crystal	space group	system	theory	remark	result
Pt₂KRbO₄(010)	Amm2	4.7 Å film	TM	doubtful: it includes the strain energy of another functional's geometry	surface energy 0.20 J/m2
chalcopyrite GaCuSe₂	-	neutral gallium antisite on the copper site, 32-atom cell, from the pure elements	PET-OMAD-S (machine-learned potential)	-	formation energy E_f 1.20 eV